Computed values

CdHgSSe (P3m1) | DFT (PBEsol) | highest Γ-point phonon frequency of the simulation cell 262.4 cm-1
Y₃ThP₈ (Pm) | PET-OMat-S (machine-learned potential) | highest Γ-point phonon frequency of the simulation cell 304.6 cm-1
Cs₂TiF₆ (P3̄m1) | DFT (PBEsol) | highest Γ-point phonon frequency of the simulation cell 577.3 cm-1
HfZrSn₂Se₈, nanosheet | PET-MAD-S 1.6 (machine-learned potential) | highest Γ-point phonon frequency of the simulation cell 252.5 cm-1 | ΔE_mix vs. isostructural 2D ZrSnSe₄ and 2D HfSnSe₄ -0.679 meV/atom
Cs2Pb2Cl5F (Amm2) | PET-MAD-S 1.6 (machine-learned potential) | highest Γ-point phonon frequency of the simulation cell 317.4 cm-1 | excess enthalpy over a mechanical mixture of Amm2 CsPbF₃ and Amm2 CsPbCl₃ -1.689 meV/atom
Sn3Si (P3m1) | GFN1-xTB (tight binding) | highest Γ-point phonon frequency of the simulation cell 336.1 cm-1 | mixing energy relative to Si and Sn in the P63/mmc structure 93.14 meV/atom
ordered Al₀.₅Ga₀.₅N, nanosheet | PET-OMat-S (machine-learned potential) | highest Γ-point phonon frequency of the simulation cell 862.8 cm-1
SnSi2N4 (Pm) | DFT (r2SCAN) | highest Γ-point phonon frequency of the simulation cell 1017 cm-1
SnSi3O8 (Immm) | rigid-ion Morse (force field) | highest Γ-point phonon frequency of the simulation cell 1051 cm-1 | excess enthalpy over a mechanical mixture of P42/mnm SnO₂ and P42/mnm SiO₂ 88.09 meV/atom
Si₃C (Fmm2) | PET-OMat-S (machine-learned potential) | highest Γ-point phonon frequency of the simulation cell 691.0 cm-1 | mixing energy relative to Si and C in the I4/mmm structure 120.6 meV/atom
BaSrZrTiO₆ (F4̄3m) | DFT (PBEsol) | highest Γ-point phonon frequency of the simulation cell 808.1 cm-1 | VRH shear modulus G 100.0 GPa | VRH-averaged elastic modulus E 251.8 GPa | Poisson's ratio (Voigt–Reuss–Hill average) 0.258 | polycrystalline longitudinal elastic wave velocity v_l 7.281 km/s | S-wave velocity of the polycrystalline material 4.157 km/s
SrPbTiSnO₆ (R3m) | DFT (PBE) | highest Γ-point phonon frequency of the simulation cell 771.2 cm-1